Calculated properties

Formula	Symmetry	Theory	net magnetic moment μ [μB per atom]
Y2CuO4	Cmce	r²SCAN	0.0
TiVAu	P4/nmm	r²SCAN	0.0
NpAsS	P21/m	r²SCAN	1.3
Cs2Au2VTe4	C222	r2SCAN+rVV10	0.1
RuBrCl6	C2/c	r2SCAN+rVV10	0.0
Sc5Co4In	P4/mmm	r²SCAN	0.2
K2RuO3(OH)2	P212121	r²SCAN	0.0
Ba2TiAs2	Ibam	r2SCAN+rVV10	0.0
Li8CoO5F	P1	r2SCAN+U	0.0
RbSn2VF8	P-1	r2SCAN+U+rVV10	0.2
Gd3Al5O12	Ia-3d	r²SCAN	0.0
Tl3InNp2Se6	C2/m	r2SCAN+rVV10	0.7
Ti2CrPd	P4/mmm	r²SCAN	0.1
Sc2Co3Ga	P63/mmc	r²SCAN	0.6
Tl2CeScSe4	P2/m	r2SCAN+rVV10	0.1
MnPd6In	P4/mmm	r²SCAN	0.6
RbTl2VF6	P21/c	r2SCAN+U	0.2
NpAsSe	P21/m	r²SCAN	0.0
CsMnP6O18	P-1	r2SCAN+U	0.2
Fr3FeCl5	I4/mcm	r2SCAN+U+rVV10	0.4
Na3CeSc2S6	C2/m	r²SCAN	0.1
EuRhSi3	I4mm	r²SCAN	0.0
C20H28Cu3N4O16	P-1	r2SCAN+rVV10	0.0
TiVO4	Cm	r2SCAN+U	0.2
La3FeGaS7	P63	r²SCAN	0.0
Cu(BF4)F	P4/n	r²SCAN	0.0
Sr16Cu8O23	P-1	r²SCAN	0.0
Ti3Pd4Si4	Immm	r²SCAN	0.0
KCrP2Se7	C2	r2SCAN+rVV10	0.0
C7H4EuO5P	Pna21	r2SCAN+rVV10	0.3
Sc6Sn2Sb	P-62m	r²SCAN	0.6
MnTa2S6	C2/m	r2SCAN+rVV10	0.0